Calculated properties

N on Si's site with added H near the SiO2/Si(001) interface, model 3, z = 7.3 Å into Si, with z = 0 at interface 1 by HSE06 (remark: one site in one model; this method missed its lab check) => isotropic Si-29 hyperfine coupling constant of the atom with the largest spin density, charge state +1 -90.7 MHz
N diffusion along the coincidence interface of Cu(111) with N-terminated WC-type TaN(0001), domain-matched at 4:3 surface unit cells, 30° twist, TaN carrying strains of -0.6% and -0.6% by RPBE (remark: the same calculation in r2SCAN missed its lab check; an idealized interface) => activation energy for diffusion along [-101] (including any defect formation energy) 0.91 eV, activation energy for diffusion along [1-21] (including any defect formation energy) 0.91 eV, activation energy in the easiest direction minus the bulk value 0.05 eV, difference between grain-boundary and bulk activation energies plus segregation energy (lowest-barrier direction) -0.05 eV
amorphous oxide with a metal composition of In:Ga:Zn = 3:2:1, Ga atom (bonded to 4 O at 1.81 to 1.89 Å), sample 7, generated by quenching, no defect introduced by r2SCAN (remark: such values missed their lab check; a learned potential made the glass) => C_Q (e²qQ/h) of ⁷¹Ga -18.8 MHz, quadrupolar asymmetry parameter ηQ 0.31
interstitial Be in amorphous Ti37Al27C36, geometry-optimized from the largest cavities, site average by PBEsol on r²SCAN geometries (remark: not checked against measurements; a learned potential made the glass; the glass settled further at some sites) => solution energy relative to bulk Be -0.02 eV
amorphous oxide with a metal composition of In:Ga:Zn = 2:1:2, O atom (of a hydroxyl; neighbours Ga at 1.99 Å (which has 4 O), In at 2.25 Å (5 O), In at 2.30 Å (6 O); H at 1.025 Å; 1.02 Å from the defect) at interstitial H (charge -1; as a hydroxyl; nearest metals In at 2.6 Å, In at 2.7 Å, Ga at 2.7 Å, In at 2.8 Å and In at 3.0 Å) by r2SCAN (remark: such values missed their lab check; a learned potential made the glass; it may ionize in a larger cell; metals trap two of the electrons, and in HSE06 such forms are almost never as stable as charge +1; includes a lasting rearrangement of the glass) => ¹⁷O C_Q -3.19 MHz, quadrupolar asymmetry parameter ηQ 0.80
reaction of [Ge(H2O)4]²⁺ with H3SiO4⁻ in water to give [Ge(H3SiO4)(H2O)3]⁺ and H2O, ligand, in any protonation state: silicate by LC-ωPBE-D3(BJ)/SMD//B3LYP-D4 with no outer waters (remark: the same calculation in ωB97M-V/SMD missed its lab check; the method's mean absolute error on like measurements is 10.4 log units) => log10 of the complex formation constant at 25 °C 24.6
amorphous Ga-Zn-O with Ga:Zn = 5:1, O atom (bonded to 3 Ga; 2.80 Å from the defect) at interstitial H (charge -1; as H on metal; nearest metals Ga at 1.5 Å, Ga at 2.7 Å, Ga at 2.8 Å, Ga at 3.2 Å and Zn at 3.4 Å) by r2SCAN (remark: such values missed their lab check; a learned potential made the glass; usually not the lowest form at this charge) => ¹⁷O C_Q 5.46 MHz, quadrupolar asymmetry parameter ηQ 0.26
amorphous In-Zn-O with In:Zn = 1:3, Zn atom (bonded to 4 O; 3.30 Å from the defect) at an O vacancy (charge +2; the missing O was bonded to 1 In and 3 Zn; nearest metals Zn at 2.2 Å, Zn at 2.4 Å, Zn at 2.4 Å, In at 2.6 Å and Zn at 3.1 Å) by r2SCAN (remark: not checked against measurements; a learned potential made the glass; without the cell's charged background, about 0.2 eV higher per unit of positive charge; with the core hole its sign may differ) => ΔEB(Zn 1s, initial state) with respect to the pristine-film Zn average 0.21 eV, ΔEB(Zn 1s, initial state) with respect to the same site in the defect-free cell 0.03 eV
amorphous SnO2, reaction Sn-O + H2 → Sn-H + H-O of one molecule with one Sn-O bond, at one 2.05 Å bond picked for a low transition state, with the attacked Sn bonded to 5 O, and the leaving O to 3 Sn at angles of 102° and 131° to the bond by rev-vdW-DF2 on r²SCAN+rVV10 geometries (remark: barely checked against measurements; a learned potential made the glass; other bonds change too; probably about 0.2 eV too low, to judge by coupled cluster on molecules; the search is unsure in glasses with a metal; reducing the cations instead may be far more favourable; the H passes by way of another atom; the attacked bond doesn't fully break) => ΔE‡ (relative to the separated gas molecule and glass) 0.80 eV, reaction barrier measured from the molecule's most stable state beside the bond 0.14 eV
diamond-cubic Ge, substitutional Te impurity, charge-neutral by r2SCAN => distance of the tellurium atom from its nominal lattice position 0.00 angstrom
reaction Ni(CH2CHCH2)Cp(g) + 5 AlH3(N(CH3)3)(g) → NiAl3(s) + AlH2Cp(g) + AlH2(CH2CHCH2)(g) + 5 N(CH3)3(g) + 11/2 H2(g) by ωB97M-V with measured sublimation enthalpies and rev-vdW-DF2's formation energy of the solid (remark: this method missed its lab check) => heat of reaction at 298 K (ΔH) -0.78 eV
fluorinated monoclinic ZrO2(-111), with 18.0 F per nm², reaction Zr* + 4 F* + 4 SiCl4(g) → Zr vacancy + ZrCl4(g) + 4 SiFCl3(g) at a top Zr atom (originally bonded to 6 F; already out on the surface, 6.4 Å from its lattice site), in a rebuilt form of the surface, 1.33 nm² cell by rev-vdW-DF2//r²SCAN+rVV10 (remark: r2SCAN+rVV10 missed its lab check on which materials etch; the surface has many rebuilt forms, and lower ones may exist; the surface is metastable, as it has a lower form) => net reaction energy per atom removed 0.98 eV
ordered Ga0.875Al0.125As (F-43m, no. 216), Mn interstitial defect, chemically ordered alloy by HSE06 (remark: a lower state may be missing; this method missed its lab check on levels) => 0–0 transition energy for hole capture starting from charge state +1 1.12 eV, Franck–Condon shift for hole capture at charge +1 0.55 eV, photoluminescence peak energy for radiative recombination of a valence-band hole with the defect in charge state +1 0.57 eV, 300 K emission peak width (FWHM) for capture of a VBM hole by the +1 charge state 0.41 eV
gaseous SiH3(OAc), name: (acetato)silane by G0W0@ωB97X-D3(BJ)//ωB97X-D3(BJ) => BE of occupied level 7 (levels counted from the highest, degeneracies grouped) 14.9 eV, BE of occupied level 8 (levels counted from the highest, degeneracies grouped) 16.4 eV, BE of occupied level 9 (levels counted from the highest, degeneracies grouped) 16.5 eV, BE of occupied level 10 (levels counted from the highest, degeneracies grouped) 17.0 eV, BE of occupied level 11 (levels counted from the highest, degeneracies grouped) 17.6 eV
Pca2₁ ZrO2 with 6.25% Y on cation sites and 3.12% H on anion sites, fully relaxed Zr30Y2O62H2 supercell, one special quasi-random structure by HSE06 (remark: not checked against measurements) => average high-frequency dielectric constant ε∞ 4.65
GaF3 (amorphous), reaction Ga(Me2amd)* + F* + H(Me2amd)(g) → Ga(Me2amd)2* + HF(g) (Me2amd = N,N'-dimethylacetamidinate) at a top Ga atom (originally bonded to 5 F), in-plane supercell area: 1.39 nm2 by RPBE//r²SCAN+rVV10 (remark: not checked against measurements; one site of one small amorphous model) => energy of reaction for ligand uptake 1.24 eV